crystal & symmetry & system & functional & result \\
\hline
rhombohedral Y3ScO6 & R-3, no. 148 & Hf_Y, 1 out of 12 & hybrid DFT (HSE06) & lattice constant a 9.363 Å; lattice constant c 11.00 Å; mean distance from the doped site to its 6 nearest neighbours 2.117 Å; change in volume per atom -0.818 % \\
hexagonal Y5Ge3 & P6_3/mcm, no. 193 & - & optB88-vdW & density of states within about 0.4 eV of the Fermi level 0.628 states/eV per atom \\